Calculated properties

At the rev-vdW-DF2 level, the (101) Rh3Si surface [I4/mcm, #140] (8.6 Å thick film) shows a near-Fermi-level density of states (DOS, window half-width ≈ 0.2 eV) of 0.956 states/eV per atom. According to hybrid DFT (HSE06), the (10-10) surface of MgYAu2 [P63/mmc] (8.0 Å film) (remark: doubtful) has a near-Fermi-level density of states (DOS, window half-width ≈ 0.2 eV) of 0.573 states/eV per atom. At the PBEsol+SOC level, the (010) surface of Pu [Fddd] (9.7 Å film) shows a near-Fermi-level density of states (DOS, window half-width ≈ 0.2 eV) of 2.602 states/eV per atom. At the DFT-PBEsol level, the (11-20) TiNbMo2N4 surface [P-6m2, #187] (7.1 Å thick film) shows a near-Fermi-level density of states (DOS, window half-width ≈ 0.2 eV) of 0.596 states/eV per atom.